{"formula": "Rb3KNa2Bi2", "sg": "P3m1", "xc": "OFR2", "theoretical E_gap (HOMO-LUMO) [eV]": 0.099}
{"formula": "CaAuZn3", "sg": "C2/c, #15", "case": "neutral Ca monovacancy, supercell of 30 atoms", "xc": "r2SCAN", "electronic DOS in a window of about ±0.4 eV centered on the Fermi energy [states/eV per atom]": 0.391}
{"formula": "MgPbSe2 (100) surface", "sg": "C2/m, #12", "case": "4.0 Å slab", "xc": "PET-OMat-S (machine-learned potential)", "E_surf [J/m^2]": 0.26}
{"formula": "AgCuS", "sg": "Pnma", "case": "(100) surface, 7.9 Å film", "xc": "sX-LDA", "ionisation energy [eV]": 4.11}
{"formula": "FrScSe2", "sg": "P63/mmc, #194", "xc": "HSE06", "electron effective mass m* [m0]": 0.50}
{"formula": "Ca2Pd2Ge (100) surface", "sg": "C2/c, #15", "case": "9.4 Å slab", "xc": "rMS-RPBEl", "remark": "doubtful: it includes the strain energy of another functional's geometry", "E_surf [J/m^2]": 0.81}
{"formula": "Ga4Al3As7", "sg": "P1, #1", "case": "Zn substitutional on Ga (site 2 of 2), 1 of 8 replaced", "xc": "PBEsol", "remark": "doubtful", "ΔE_sub [eV]": 0.77}
{"formula": "MoIr (110) surface", "sg": "P4/mmm, #123", "case": "5.8 Å slab", "xc": "MACE-MPA-0 (machine-learned potential)", "E_surf [J/m^2]": 3.17}